Within r2SCAN, Reuss's bound at 300 K, ReAlSi [I4mm] is found to have a Reuss bulk modulus at 300 K by r2SCAN of 217 GPa.

Heusler HoPd2Pb was studied in r2SCAN, Reuss's bound at 300 K, where its Reuss bulk modulus at 300 K by r2SCAN equals 99.5 GPa.

Within r2SCAN, Reuss's bound at 300 K, NaInS2 [I-42d] is found to have a Reuss bulk modulus at 300 K by r2SCAN of 22 GPa.

Within r2SCAN, Reuss's bound at 300 K, Heusler TmNi2Sn is found to have a Reuss bulk modulus at 300 K by r2SCAN of 121.4 GPa.